First-principles data

Within r2SCAN+rVV10, the band of the O-H stretch of hydrogen-bonded OH bonded to Ga and In (one mode per cell) at the reacting site after the step O-H* + TiCl4 → O-TiCl3* + HCl on amorphous InGaZnO$_4$ with a surface OH density of 6.9 nm⁻² (1.2 nm² surface cell) (remark: such values missed their lab check in r2SCAN+rVV10; one small patch, and a learned potential made the glass; the product may have lower forms) is found to have a harmonic frequency of 3585 1/cm and a harmonic frequency with H replaced by D of 2610 1/cm.